We ran r2SCAN meta-GGA on a nanosheet of HfZrPtS6 (remark: doubtful: the cell and its end members may not have kept one structure) and found that its alloy formation energy referenced to the corresponding HfPt2S6 and HfZr2S6 sheets is 45.34 meV per atom.